DFT results

- α-cristobalite SiO2(101) with 2.4 OSiMe3 and 2.4 OH per nm², F atom (in F3Si; bonded to Si; one of 3 alike) of reacted SiF4 (split into CH3F3Si (with CH3 from the slab, with no bond to the surface) and F (on Si)), coverage 0.61 per nm²: HSE06 ΔSCF on r2SCAN+rVV10 geometries (remark: its lab check passed, but had no case like this; one of several forms of this termination; other products may be lower) core-level F 1s binding energy (from the vacuum level of the adsorbate-free surface, calibrated to one measured line) 692.23 eV
- amorphous HfO2 surface at a coverage of 6.7 OH per nm², F atom (bonded to C, and to Hf of the surface) of intact adsorbed hexafluoroacetylacetone (enol), areal coverage of 0.84 per square nanometer: PBEsol ΔSCF on r2SCAN+rVV10 geometries (remark: its lab check passed, but had no case like this; one small patch, and a learned potential made the glass; at best metastable, as a reacted form is lower; a bond of the surface opens) core-level F 1s binding energy (from the vacuum level of the adsorbate-free surface, calibrated to one measured line) 693.07 eV
- Si(100)-(2×1), with one F on each dimer atom, surface F atom (bonded to Si, and to Hf of the adsorbate; level with the adsorbate-free surface's top heavy atom) beside intact adsorbed HfCl4, coverage 0.85 per nm²: PBEsol ΔSCF on r2SCAN+rVV10 geometries (remark: its lab check passed, but had no case like this; at best metastable, as a reacted form is lower) core-level F 1s binding energy (from the vacuum level of the adsorbate-free surface, calibrated to one measured line) 692.18 eV
- amorphous Al2O3 surface at a coverage of 7.2 OH per nm², F atom (in ClF; bonded to Cl) of reacted ClF3 (split into ClFO (with O from the slab, with no bond to the surface) and 2 × F (on Al)), areal coverage of 0.90 per square nanometer: r2SCAN ΔSCF on r2SCAN+rVV10 geometries (remark: its lab check passed, but had no case like this; one small patch, and a learned potential made the glass; the surface is metastable, as it has a lower form; other products may be lower; less sure, as electrons probably drifted into a level that the hole pulls down) core-level F 1s binding energy (from the vacuum level of the adsorbate-free surface, calibrated to one measured line) 690.75 eV
- bare RuAl(110), F atom (bonded to C; one of 6 alike) of intact adsorbed hexafluoroacetylacetone (enol), coverage 1.00 per nm²: RPBE ΔSCF on r2SCAN+rVV10 geometries (remark: its lab check passed, but had no case like this) core-level F 1s binding energy (from the Fermi level, calibrated to one measured line) 687.38 eV
- bare Ru(0001) slab, F atom (bonded to N; one of 3 alike) of intact adsorbed NF3, areal coverage of 0.99 per square nanometer: PBEsol ΔSCF on r2SCAN+rVV10 geometries (remark: its lab check passed, but had no case like this; at best metastable, as a reacted form is lower) core-level F 1s binding energy (from the Fermi level, calibrated to one measured line) 685.46 eV
- bare non-crystalline InGaZnO4, F atom (bonded to W, and to Ga of the surface) of intact adsorbed WF6, areal coverage of 0.86 per square nanometer: HSE06 ΔSCF on r2SCAN+rVV10 geometries (remark: its lab check passed, but had no case like this; one small patch, and a learned potential made the glass; partly dissociated, with a bond stretched by over 18%; a bond of the surface opens) core-level F 1s binding energy (from the vacuum level of the adsorbate-free surface, calibrated to one measured line) 691.61 eV
- bare Mo(110) slab, F atom (bonded to C, and to Mo of the surface; F-C 1.54 Å, F-surface Mo 2.28 Å) of intact adsorbed hexafluorobutadiene, areal coverage of 0.89 per square nanometer: RPBE ΔSCF on r2SCAN+rVV10 geometries (remark: its lab check passed, but had no case like this; at best metastable, as a reacted form is lower) core-level F 1s binding energy (from the Fermi level, calibrated to one measured line) 684.75 eV
- amorphous Si3N4 with 4.3 NH2 and 4.3 NH per nm², F atom (bonded to Si of the surface) of reacted hexafluorobutadiene (split into C4F5 (on N) and F (on Si)), coverage 0.86 per nm²: HSE06 ΔSCF on r2SCAN+rVV10 geometries (remark: its lab check passed, but had no case like this; one small patch, and a learned potential made the glass; the surface is metastable, as it has a lower form; other products may be lower) core-level F 1s binding energy (from the vacuum level of the adsorbate-free surface, calibrated to one measured line) 689.61 eV